DFT results

Crystal & Space group & Functional & Result \\
\hline
AgMg$_{2}$AlTe$_{4}$ (silver magnesium aluminum telluride) & I-42m, No. 121 & HSE06 & formation energy -0.77 eV/atom \\
InRh3S6 & I41/amd & HSE06 & calculated band gap E$_{g}$ 1.38 eV \\